Computed values

crystal	space group	method	remark	net spin moment [μB/atom]
TiPo2O6	Aea2	DFT-HSE06	-	0.00
two-layer pseudowollastonite (CaSiO3)	-	DFT-r2SCAN	-	0.00
Ba3Pb3Ti5SnO18	Cm, monoclinic	DFT-r2SCAN	-	0.00
AgUS3	C2/m, monoclinic	DFT-r2SCAN	-	0.00
MgCu2Sn	Fm-3m	DFT-r2SCAN	-	0.00
SmHgW2O8	P-1, triclinic	r2SCAN+rVV10	4f moments left out	0.00
CdSi7P2	I-4m2	r2SCAN+rVV10	-	0.00
Y4PtGa12	Im-3m, cubic	DFT-r2SCAN	-	0.00
ScMg7N2	P-3m1	DFT-PBEsol	-	0.00
La4Bi2O9	P1, triclinic	DFT-HSE06	-	0.00
ScPt3B	Pma2, orthorhombic	DFT-r2SCAN	-	0.00
Zr8B12SeS	P-6m2, hexagonal	DFT-r2SCAN	-	0.00
Ir4Si3As	Pm	DFT-r2SCAN	-	0.00
ordered Mg0.5Hg0.5Te	R3m, rhombohedral	r2SCAN+rVV10	-	0.00
Ni5Ga2Te2	P-3m1, trigonal	DFT-r2SCAN	the magnetic order is undecided	0.06
Hg2SiSe4	I-42m	r2SCAN+rVV10	-	0.00
Tl2CaTe2	R-3m, rhombohedral	rev-vdW-DF2	-	0.00
BaTe2O4F2·H2O	C2/c	r2SCAN+rVV10	-	0.00
Na2CuO2	Immm	r2SCAN+U	-	0.00
RuIrBe2GaGe	P4mm, tetragonal	DFT-r2SCAN	-	0.00
MoGe	Pnma, orthorhombic	DFT-r2SCAN	-	0.00
TaW2ReS8	Pmmn	r2SCAN+rVV10	-	0.00
InSi4P	C2	DFT-r2SCAN	-	0.00
ScCoSi	Pnma, orthorhombic	DFT-r2SCAN	-	0.00